{"formula": "Ba6IrPd", "sg": "C2/m", "xc": "r2SCAN+rVV10", "bulk modulus B_0 [GPa]": 13}